compound  symmetry  method  result  lab value
Co₃FeNb₂O₉  P-3  r2SCAN+rVV10  density 5.84 g/cm³; energy above competing phases 64 meV/atom; cohesive energy 5.96 eV/atom  -
Al₄Cr₃Te₁₀  R3m  r2SCAN+rVV10  formation energy -0.46 eV/atom  -
CsSi₃BP₄  C2/m  G0W0 from r2SCAN  computed band gap by G0W0 2.37 eV  -
YAP (YAlO₃)  -  r2SCAN meta-GGA  bulk modulus 210 GPa  bulk modulus 200.4 GPa
Sc2Cd3Sn3  P63/mcm  r2SCAN meta-GGA  volume 24.4 Å³/atom  -
ZnNiF₆(01-12) surface  R-3  r2SCAN+rVV10  semilocal ionisation energy 10.19 eV; semilocal electron affinity 8.28 eV  -
NiC₄N₆  P4₂/mnm  r2SCAN meta-GGA  volume 14.7 Å³/atom  -
CsCl-type ZrZn  -  r2SCAN meta-GGA  formation energy -0.32 eV/atom  -
Ag₃F₂  P6₃/mmc  r2SCAN meta-GGA  density 8.28 g/cm³; energy above competing phases 5 meV/atom; cohesive energy 3.05 eV/atom; states at Fermi level 0.09 per eV per atom  -
Co₂TaGe(112) surface  I4/mmm  r2SCAN meta-GGA  surface energy 1.74 J/m2  -
BaThAlP₃  Cmcm  HSE06 hybrid DFT  computed least direct gap 1.21 eV  -
Mg2Co5SiB2  P4/mbm  r2SCAN meta-GGA  net magnetic moment 0.00 μB/atom  -
K2Nb6P3S6  P-62m  r2SCAN meta-GGA  formation energy -1.24 eV/atom  -
BaLaMgTaO₆  R3  HSE06 hybrid DFT  computed band gap 5.86 eV  -
Sr₃ZnIn₈I₃₂  P1  HSE06 hybrid DFT  computed band gap 2.45 eV  -
ScReIr₆  Fm-3m  r2SCAN meta-GGA  shear modulus 206 GPa; Young's modulus 511 GPa  -